{"formula": "tetragonal CrPbF₆", "sg": "I4/mmm, no. 139", "case": "with the lattice vectors of PbMoF₆", "xc": "r2SCAN", "magnetic moment [μB per atom]": 0.25}
{"formula": "rhombohedral C₃H₁₂TlN", "sg": "R3m, no. 160", "case": "under 3 GPa pressure", "xc": "SCAN+rVV10", "remark": "doubtful", "conduction-band effective mass [m₀]": 2.33}
{"formula": "rhombohedral CdHfO₃ (cadmium hafnate)", "sg": "R3̄, no. 148", "xc": "PBEsol", "remark": "doubtful", "hole effective mass (harmonic mean over directions) [m₀]": 1.913}
{"formula": "trigonal Mn₅NiRh₄", "sg": "P3m1, no. 156", "xc": "HSE06", "magnetic moment [μB per atom]": 2.28}